Calculated properties

Calculations on Si3H8 adsorbed on Si-terminated hexagonal MoSi2(10-11) with rev-vdW-DF2 yield a length of the longest Si-H bond within the adsorbed species of 1.51 angstrom and an internal Si-Si bond length of the adsorbate of 2.35 angstrom.
Calculations on Ir(111) with adsorbed SiH2OC(CH3)(CHC(CH3)(O)) with rev-vdW-DF2 (remark: a pose with a barely broken bond is lower; some starts fell apart, so it may be short-lived) yield a length of the longest Si-H bond within the adsorbed species of 1.51 angstrom.
Calculations on Si2H6 adsorbed on I-precovered (5.2 nm⁻²) Si-terminated NbSi2(10-12) (A = 1.53 nm²) with rev-vdW-DF2 (remark: the surface itself rearranges; an adsorbed state may be short-lived) yield a length of the longest Si-H bond within the adsorbed species of 1.50 angstrom and an internal Si-Si bond length of the adsorbate of 2.35 angstrom.